Calculated properties

compound	space group	observed	theory	result
Co1 Fe3 Nb2	P6_3/mmc, hexagonal	-	r2SCAN+rVV10	ρ_calc 8.49 g cm⁻³; energy relative to competing phases 50 meV atom⁻¹; cohesive energy per atom 5.60 eV atom⁻¹; total DOS at the Fermi energy 1.12 per eV per atom
Zn5 Zr3	Cmcm, orthorhombic	-	r2SCAN+rVV10	ρ_calc 7.24 g cm⁻³; energy relative to competing phases 48 meV atom⁻¹; cohesive energy per atom 3.61 eV atom⁻¹; total DOS at the Fermi energy 0.61 per eV per atom
Mn1 Pt2 Si1	Pnma, orthorhombic	-	DFT-r2SCAN	ρ_calc 12.90 g cm⁻³; energy relative to competing phases 61 meV atom⁻¹; cohesive energy per atom 5.48 eV atom⁻¹; total DOS at the Fermi energy 0.31 per eV per atom
Ag3 Bi1 Se4	Cm, monoclinic	-	r2SCAN+rVV10	ρ_calc 7.47 g cm⁻³; energy relative to competing phases 94 meV atom⁻¹; cohesive energy per atom 2.98 eV atom⁻¹
MgHf(BO3)2	R-3	-	r2SCAN+rVV10	ρ_calc 5.48 g cm⁻³; energy relative to competing phases 6 meV atom⁻¹; cohesive energy per atom 6.93 eV atom⁻¹
Li5NiNb6O18	P3	-	DFT-r2SCAN	ρ_calc 4.89 g cm⁻³; energy relative to competing phases 39 meV atom⁻¹; cohesive energy per atom 6.08 eV atom⁻¹; total DOS at the Fermi energy 0.13 per eV per atom
Sc7Pt2Te2	Imm2	-	r2SCAN+rVV10	ρ_calc 6.52 g cm⁻³; energy relative to competing phases 2 meV atom⁻¹; cohesive energy per atom 5.31 eV atom⁻¹; total DOS at the Fermi energy 0.74 per eV per atom
BaNi2Cd	Pmma	-	DFT-r2SCAN	ρ_calc 7.02 g cm⁻³; energy relative to competing phases 106 meV atom⁻¹; cohesive energy per atom 3.17 eV atom⁻¹; total DOS at the Fermi energy 0.65 per eV per atom
In17NbSe27	P1	-	r2SCAN+rVV10	ρ_calc 5.94 g cm⁻³; energy relative to competing phases 32 meV atom⁻¹; cohesive energy per atom 3.44 eV atom⁻¹; total DOS at the Fermi energy 0.09 per eV per atom
Ba1 Pt5	P6/mmm, hexagonal	density = 16.21 g/cm³ (CaCu5 type, X-ray density, X-ray powder diffraction)	DFT-r2SCAN	ρ_calc 15.90 g cm⁻³; energy relative to competing phases -90 meV atom⁻¹; cohesive energy per atom 5.64 eV atom⁻¹; total DOS at the Fermi energy 0.50 per eV per atom
Al2 O6 W1	Pbcn, orthorhombic	-	DFT-r2SCAN	ρ_calc 6.49 g cm⁻³; energy relative to competing phases 22 meV atom⁻¹; cohesive energy per atom 6.42 eV atom⁻¹
MnTiO3-I	-	density = 4.57 g/cm³ (pyrophanite)	r2SCAN+U	ρ_calc 4.59 g cm⁻³; energy relative to competing phases -32 meV atom⁻¹
Cu2 La2 O5	Pbam, orthorhombic	-	DFT-r2SCAN	ρ_calc 7.21 g cm⁻³; energy relative to competing phases 13 meV atom⁻¹; cohesive energy per atom 5.71 eV atom⁻¹
Ag5Se3	P-1	-	DFT-r2SCAN	ρ_calc 7.46 g cm⁻³; energy relative to competing phases 45 meV atom⁻¹; cohesive energy per atom 2.82 eV atom⁻¹; total DOS at the Fermi energy 0.31 per eV per atom
Mg3Rh4Sn	Im-3m	-	DFT-r2SCAN	ρ_calc 8.30 g cm⁻³; energy relative to competing phases -9 meV atom⁻¹; cohesive energy per atom 4.40 eV atom⁻¹; total DOS at the Fermi energy 0.35 per eV per atom
K2Na2NbW3O12	Pmm2	-	DFT-r2SCAN	ρ_calc 6.63 g cm⁻³; energy relative to competing phases 8 meV atom⁻¹; cohesive energy per atom 5.83 eV atom⁻¹; total DOS at the Fermi energy 0.18 per eV per atom
Li2HfZr3N6	C2/m	-	DFT-r2SCAN	ρ_calc 6.55 g cm⁻³; energy relative to competing phases 49 meV atom⁻¹; cohesive energy per atom 6.29 eV atom⁻¹
Mg3 Pd2 Sc3	P4/mmm, tetragonal	-	DFT-r2SCAN	ρ_calc 4.26 g cm⁻³; energy relative to competing phases 18 meV atom⁻¹; cohesive energy per atom 3.65 eV atom⁻¹; total DOS at the Fermi energy 0.45 per eV per atom
Tl2MgCl8	C2/m	-	r2SCAN+rVV10	ρ_calc 4.12 g cm⁻³; energy relative to competing phases 18 meV atom⁻¹; cohesive energy per atom 2.82 eV atom⁻¹
Al1 Hf1 Sc1 Si2	Imm2, orthorhombic	-	DFT-r2SCAN	ρ_calc 6.01 g cm⁻³; energy relative to competing phases -11 meV atom⁻¹; cohesive energy per atom 5.39 eV atom⁻¹; total DOS at the Fermi energy 0.25 per eV per atom
Ga1 Pt1 Sn1	P4/nmm, tetragonal	-	r2SCAN+rVV10	ρ_calc 10.74 g cm⁻³; energy relative to competing phases 21 meV atom⁻¹; cohesive energy per atom 4.69 eV atom⁻¹; total DOS at the Fermi energy 0.29 per eV per atom
tetragonal TlInTe2	I4/mcm, tetragonal	-	r2SCAN+rVV10	ρ_calc 7.27 g cm⁻³; energy relative to competing phases -78 meV atom⁻¹; cohesive energy per atom 2.98 eV atom⁻¹
B2 Cd3 O6	P-1, triclinic	-	DFT-r2SCAN	ρ_calc 5.61 g cm⁻³; energy relative to competing phases -6 meV atom⁻¹; cohesive energy per atom 4.88 eV atom⁻¹
Ta8 Zn1	I4/mmm, tetragonal	-	DFT-r2SCAN	ρ_calc 15.82 g cm⁻³; energy relative to competing phases 51 meV atom⁻¹; cohesive energy per atom 7.22 eV atom⁻¹; total DOS at the Fermi energy 0.89 per eV per atom
Al10 Mg1 O16	R3m, rhombohedral	-	r2SCAN+rVV10	ρ_calc 3.66 g cm⁻³; energy relative to competing phases 36 meV atom⁻¹; cohesive energy per atom 6.46 eV atom⁻¹
Ag1 B1 O4 Zn2	P2_1/c, monoclinic	-	r2SCAN+rVV10	ρ_calc 4.79 g cm⁻³; energy relative to competing phases 103 meV atom⁻¹; cohesive energy per atom 4.64 eV atom⁻¹
Ag7 Li1 O28 P8	C2, monoclinic	-	DFT-r2SCAN	ρ_calc 4.43 g cm⁻³; energy relative to competing phases 23 meV atom⁻¹; cohesive energy per atom 4.55 eV atom⁻¹
Ga1 Sc1	Pm-3m, cubic	-	DFT-r2SCAN	ρ_calc 5.11 g cm⁻³; energy relative to competing phases 52 meV atom⁻¹; cohesive energy per atom 4.07 eV atom⁻¹; total DOS at the Fermi energy 0.39 per eV per atom
KZn4As2P	P4/mmm	-	r2SCAN+rVV10	ρ_calc 4.85 g cm⁻³; energy relative to competing phases 12 meV atom⁻¹; cohesive energy per atom 2.55 eV atom⁻¹
TaCu	P4/nmm	-	DFT-r2SCAN	ρ_calc 13.53 g cm⁻³; cohesive energy per atom 5.85 eV atom⁻¹; total DOS at the Fermi energy 0.546 per eV per atom
Ga1 Te1 Y2	P6_3/mmc, hexagonal	-	DFT-PBEsol	ρ_calc 5.77 g cm⁻³; energy relative to competing phases 185 meV atom⁻¹; total DOS at the Fermi energy 0.59 per eV per atom
Ni1 Si2	Fm-3m, cubic	density = 4.83 g/cm³	DFT-r2SCAN	ρ_calc 4.89 g cm⁻³; energy relative to competing phases -29 meV atom⁻¹; cohesive energy per atom 5.01 eV atom⁻¹; total DOS at the Fermi energy 0.27 per eV per atom